The reaction [C2H5O]* + Ru(tmm)(CO)3 → [C2H5O]Ru(tmm)(CO)2* + CO (Ru(tmm)(CO)3 = tricarbonyl(trimethylenemethane)ruthenium) at a full inhibitor layer of ethanol (bound by EtOH → C2H5O* + ½ H2; 5.9 per nm²), less one molecule per cell, on clean molybdenum (110) surface (slab cell with a surface area of 1.54 nm²) was studied in optB88-vdW//r2SCAN+rVV10 (remark: not checked against measurements; the reference layer relaxed to a lower form), where its reaction energy to the fully separated products, referenced to the separated reactants equals -0.23 eV.
Within RPBE//rev-vdW-DF2, the bond scission of adsorbed AlH₃F that gives AlH₂F* and H* on ruthenium (0001) (remark: this method puts whole depositions too far uphill) is found to have a Δ_rE for separately adsorbed species of 0.02 eV.
The reaction O-H* + AlEt3 → O-AlEt2* + C2H6 (AlEt3 = triethylaluminium) on amorphous SiO₂ with a methylated surface, used as a model of SiOCH, having 2.8 Si-CH₃ and 1.4 OH per square nanometer (slab cell with a surface area of 1.45 nm²) was studied in ωB97M-V//r2SCAN+rVV10 (remark: not checked against measurements; one patch of a glass that a learned potential made; the slab may have a lower form), where its reaction energy before product desorption, relative to the separated reactants equals -2.64 eV, its reaction energy to the fully separated products, referenced to the separated reactants equals -2.15 eV, its overall reaction energy, separated reactants to separated products (annealed surface) equals -2.37 eV and its by-product desorption energy equals 0.49 eV.
Within rev-vdW-DF2, the reaction Rh(C2H4)2(Cp)* → Rh(cyclo[CCHCHCHCH])(C2H4)2* + H* on Rh(111) (remark: this method puts whole depositions too far uphill) is found to have a Δ_rE for separately adsorbed species of -1.73 eV.
Within r2SCAN+rVV10//rev-vdW-DF2, the reaction C₂H₅* + O* → CH₃CH* + OH* on the Ir(211) surface (remark: not checked against measurements) is found to have a Δ_rE for separately adsorbed species of -0.24 eV.
The reaction O-H* + O-Ti(OiPr)3* → (O)2Ti(OiPr)2* + iPrOH (later ligand exchange; following O-H* + Ti(OiPr)4 → O-Ti(OiPr)3* + iPrOH; the grafted Ti is bonded to one O and one OH of the surface) on hydroxylated anatase TiO₂(001) (4.7 terminal OH nm⁻²) (lateral cell area of 1.28 nm²) was studied in r2SCAN+rVV10 (remark: not checked against measurements), where its reaction energy to the separated products equals 1.53 eV, its reaction energy to separated products at the most favorable site found equals 0.65 eV, its ΔE(ads. products), pre-desorption reaction energy equals 0.09 eV and its product desorption energy equals 1.44 eV.